Computed values

* LaNi4Ga6 in P-6m2: r2SCAN meta-GGA imaginary part of the dielectric constant due to interband transitions at 0.5 eV 77, imaginary part of the dielectric constant due to interband transitions at 0.75 eV 62, imaginary part of the dielectric constant due to interband transitions at 1 eV 38, imaginary part of the dielectric constant due to interband transitions at 1.25 eV 29, imaginary part of the dielectric constant due to interband transitions at 1.5 eV 28, imaginary part of the dielectric constant due to interband transitions at 2 eV 16
* RbEuZrF7 in Cmcm: r2SCAN meta-GGA Bader partial charge averaged over Rb sites 0.93 e, Bader partial charge averaged over Eu sites 1.75 e, Bader partial charge averaged over Zr sites 2.86 e, Bader partial charge averaged over F sites -0.79 e
* AmReH9 in P6_3/mmc: r2SCAN meta-GGA hole effective density of states (Nv) at 300 K 4.8e+19 cm⁻³, VB1–VB2 splitting in the spin channel of the VBM 0.00 eV
* LaYAu2Ga2 in P-3m1: r2SCAN meta-GGA σ_abs/V for a small spherical nanoparticle in water at λ = 400–700 nm 22 μm²/μm³, σ_abs/V for a small spherical nanoparticle in water at λ = 700–1350 nm 5.8 μm²/μm³
* Sr2FeMoO6 (SFMO) in C2/m: r2SCAN+U wavelength of the dip in R(λ) 700 nm, reflectance R(λ_dip) 8 %
* ScPtZn4 in Pmma: r2SCAN meta-GGA resistivity–mean free path product along the worst axis 17.2 ×10⁻¹⁶ Ω m²
* TaNi2B4 in Immm: r2SCAN meta-GGA CIE 1976 lightness 77, CIELAB a* 1, CIELAB b* (+ yellow, − blue) 6, CIE 1976 a,b chroma 6
* HfZrRhZn in P4mm: r2SCAN meta-GGA bare Drude plasma energy 4.10 eV, unscreened plasma energy (minimum over polarisation directions) 3.62 eV, lowest bulk plasmon energy 15.67 eV, localized surface plasmon resonance quality factor −ε1/ε2 at 633 nm 0.03, absorptance averaged over the solar spectrum in the opaque limit 42 %, daylight transmittance of a 10 nm film 24 %
* CsNaAg2I4 in I222: r2SCAN+rVV10 shifted to the HSE06 gap direct optical absorption onset E_onset at 1 μm⁻¹ 3.96 eV, calculated absorption onset relative to the band gap 0.86 eV, direct optical absorption onset E_onset at 10 μm⁻¹ 4.15 eV, linear absorption coefficient (direct transitions, 589 nm) 0.00 per μm, η_max of an ideal 0.5 μm thick solar cell (direct transitions only) 0.0 %
* SnSeS in Pmn21: r2SCAN+rVV10 in-plane electron mass 0.35 m_0, density-of-states mass of conduction electrons 0.65 m_0, conduction band effective density of states Nc at 300 K 1.3e+19 cm⁻³, energy separation to the next conduction band 0.00 eV, hole effective mass 0.56 m_0, in-plane hole effective mass 0.42 m_0
* SrZrTiIr2 in I-4m2: r2SCAN meta-GGA plasma frequency 3.08 eV, √⟨v_F²⟩ 3.18 ×10⁵ m/s, electrical resistivity times electron MFP 18.7 ×10⁻¹⁶ Ω m², minimum plasma energy ħω_p 2.88 eV, ωp,max 3.44 eV, resistivity scaling figure of merit ρλ for the best axis 14.7 ×10⁻¹⁶ Ω m²
* Rb2Cr3MoF12 in C2/m: r2SCAN+U calculated width of the forbidden gap in the insulating spin sub-band 4.16 eV
* AgZnF6 in P-31c: r2SCAN meta-GGA volume per atom 12.4 Å³ per atom
* Rb2SrMnI6 in R-3: r2SCAN+U+rVV10 shifted to the HSE06 gap refractive index in the long-wavelength limit 1.89, clamped-ion dielectric permittivity ε(∞) 3.57, n(589 nm) 1.95, optical birefringence (λ → ∞) 0.013, birefringence (λ = 589 nm) 0.013, Abbe value 22
* Rb2MnO4 (rubidium manganate) in Pnma: r2SCAN+U Rb 4p orbital occupancy per atom 6.0, occupied Rb 4p band center relative to the valence band maximum -9.97 eV, Mn 3d orbital occupancy per atom 4.8, occupied Mn 3d band center relative to the valence band maximum -5.15 eV, O 2p orbital occupancy per atom 4.8, occupied O 2p band center relative to the valence band maximum -3.26 eV
* Zr3TiRh2 in P4mm: r2SCAN meta-GGA compression modulus 147 GPa